According to r2SCAN meta-GGA, ScHfSi (space group P4/nmm) has a ΔEf of -0.63 eV per atom.
At the r2SCAN+rVV10 level, Cd2BeSe3 (space group Cmc21) shows a ΔEf of -0.78 eV per atom.
At the r2SCAN+rVV10 level, CdIn2As2Te (space group P3m1) shows a ΔEf of -0.38 eV per atom.
According to r2SCAN+rVV10, Sb5Se5S2 (space group C2/m) has a ΔEf of -0.20 eV per atom.
According to r2SCAN meta-GGA, rhombohedral Fe3Mn2Mg5H20 (space group R3, #146) has a ΔEf of -0.21 eV per atom.
According to r2SCAN meta-GGA, tetragonal BiPd12Y3 (space group P4/mmm, #123) has a ΔEf of -0.72 eV per atom.
According to r2SCAN meta-GGA, tetragonal Al2Cd2Ni3 (space group I4/mmm, #139) has a ΔEf of -0.38 eV per atom.
At the r2SCAN meta-GGA level, monoclinic Zr3CsSe6 (space group C2/m, #12) shows a ΔEf of -1.66 eV per atom.
According to r2SCAN meta-GGA, triclinic MoNbAs2S4 (space group P-1, #2) has a ΔEf of -0.80 eV per atom.
According to r2SCAN+rVV10, tetragonal Bi31GdO16Se31S (space group P4mm, #99) has a ΔEf of -0.80 eV per atom.
According to r2SCAN+U, Mn2Ti3SnO12 (space group Cmmm) has a ΔEf of -2.56 eV per atom.
At the DFT (PBEsol) level, cubic Rh8H7 (space group Fm-3m, #225) shows a ΔEf of -0.02 eV per atom.
According to HSEsol, monoclinic TaSn7Zn8Cu16PTe7Se24 (space group Cm, #8) has a ΔEf of -0.46 eV per atom.
At the r2SCAN meta-GGA level, trigonal LuBaHO2 (space group P3221, #154) shows a ΔEf of -2.69 eV per atom.
At the r2SCAN meta-GGA level, rhombohedral PbC2O6 (space group R-3, #148) shows a ΔEf of -1.18 eV per atom.
At the r2SCAN meta-GGA level, monoclinic ordered In0.5Al0.5F2 (space group Cc, #9) shows a ΔEf of -3.20 eV per atom.